| compound | space group | case | functional | remark | result |
|---|---|---|---|---|---|
| Rh2Ga5 | C2/c | - | HSE06 | - | calculated bandgap energy 0.00 eV |
| ordered Bi₂Se₀.₅STe₁.₅ | Pm | - | r²SCAN+D3(BJ) | - | directionally averaged hole effective mass (harmonic mean) 0.431 m_0; E_mix (ref. Bi₄Se₃Te₃ and Bi₄S₃Te₃, both R3m) 0.501 meV/atom |
| Sr2Cu2GeSi | P4mm | - | optPBE-vdW | - | average volume per atom 22.6 Å^3/atom |
| Au₆In₂Sn | C2/m | (100) facet, 8.7 Å thick film | PBEsol | doubtful | DOS near EF (about ±0.2 eV) 0.318 states/eV per atom |
| WPt₆Au | P4/mmm | - | r²SCAN+SOC | - | DOS near EF (about ±0.4 eV) 0.689 states/eV per atom |
| Cs₂RhF₆ | P3̄m1 | - | PBEsol | - | max. atomic spin moment ms 0.531 Bohr magnetons |
| MgNi₄O₈ | R3̄m | - | vdW-DF2 | not the ground state | calculated energy separation between the highest filled and lowest empty states 0.000 eV |
| NbRh | P4/mmm | point defect Pt_Rh, 1 in every 16 substituted | PET-OMat-S (machine-learned potential) | - | ΔE_sub -0.58 eV |
| BaRh₂In₅ | Immm | (010) facet, 11.7 Å thick film | PBEsol | - | DOS near EF (about ±0.2 eV) 0.638 states/eV per atom |
| LiSrSb | P4/nmm | - | HSE06 | - | bulk modulus B0 35 GPa |
| BaMn₂Sn₂ | I4/mmm | point defect Sn_Mn (q = 0), 25-atom cell, chemical potentials of the pure elements | r²SCAN | - | E_f 0.84 eV |
| FeIn2Se4 | I-42m | - | r²SCAN+rVV10 | - | calculated bandgap energy 0.00 eV |
| Sr₄AuGa | P4/mmm | - | PET-OMat-S (machine-learned potential) | - | bulk modulus B0 20 GPa |
| Ni₂SeTe₂ | P1̄ | (001) facet, 5.0 Å thick film | HSEsol | - | calculated bandgap energy 0.00 eV |
| Mg2TiAu3 | P4/mmm | (110) surface, 8.9 Å film | PBEsol | - | DOS near EF (about ±0.2 eV) 0.648 states/eV per atom; max. atomic spin moment ms 0.672 Bohr magnetons |
| Zr₂TiSe₆ | P3̄1m | - | rVV10 | - | lowest Γ-point phonon frequency excluding acoustic modes (imaginary reported as negative) 60.98 1/cm |